Calculated properties

[HSE06] bixbyite scandium oxide, Br diffusing interstitially, q=+1: migration barrier (in all three dimensions) = 1.83 eV
[r2SCAN] Ca5Ni15B4 (space group P63/mmc), (0001) surface, ending in Ni over Ca, 3 Ni and 2 B and, on the other side, ending in Ca over 3 Ni, 2 B, Ca, 3 Ni, CaNi2, 3 Ni, Ca, 2 B, 3 Ni, Ca, Ni, Ca, 3 Ni and 2 B: mean surface energy = 1.31 J/m², mean tensile surface stress averaged over directions = 2.0 N/m
[r2SCAN] Ce3AlTiS7 (10-11) (space group #173), terminated by half a layer of S over Ce and Ti and, on the other side, terminated by half a layer of S over S: mean surface energy = 0.84 J/m², mean tensile surface stress averaged over directions = 0.4 N/m
[r2SCAN] YCoSn (1 0 1) (space group #62), terminated by YSn over Y, Co and Sn: surface energy = 1.05 J/m2